First-principles data

Ba3Pt8Ga (space group R3m) was studied in r2SCAN meta-GGA, where its reflectance (450 nm) equals 50 %, its reflectance (550 nm) equals 51 %, its reflectance (633 nm) equals 53 % and its reflectance (650 nm) equals 53 %. Within r2SCAN meta-GGA, orthorhombic Cu2PSe3 (space group Imm2, No. 44) is found to have a reflectance (450 nm) of 32 %, a reflectance (550 nm) of 33 %, a reflectance (633 nm) of 36 % and a reflectance (650 nm) of 36 %. orthorhombic TiTa4W3 (space group Pmmm, No. 47) was studied in r2SCAN meta-GGA, where its reflectance (450 nm) equals 47 %, its reflectance (550 nm) equals 48 %, its reflectance (633 nm) equals 52 % and its reflectance (650 nm) equals 54 %. Within r2SCAN+rVV10, monoclinic La4BiSbS2 (space group P2/m, No. 10) is found to have a reflectance (450 nm) of 33 %, a reflectance (550 nm) of 31 %, a reflectance (633 nm) of 26 % and a reflectance (650 nm) of 26 %. BaBiO3 (space group R-3) was studied in r2SCAN meta-GGA, where its reflectance (450 nm) equals 14 %, its reflectance (550 nm) equals 15 %, its reflectance (633 nm) equals 11 % and its reflectance (650 nm) equals 11 %. Within r2SCAN meta-GGA, TaNb12Bi3 (space group Pmmm) is found to have a reflectance (450 nm) of 57 %, a reflectance (550 nm) of 57 %, a reflectance (633 nm) of 59 % and a reflectance (650 nm) of 59 %. Ti8FeNi3 (space group P4/mmm) was studied in r2SCAN meta-GGA, where its reflectance (450 nm) equals 52 %, its reflectance (550 nm) equals 59 %, its reflectance (633 nm) equals 58 % and its reflectance (650 nm) equals 58 %. cubic Mg7Sb (space group Fm-3m, No. 225) was studied in r2SCAN meta-GGA, where its reflectance (450 nm) equals 81 %, its reflectance (550 nm) equals 79 %, its reflectance (633 nm) equals 72 % and its reflectance (650 nm) equals 71 %.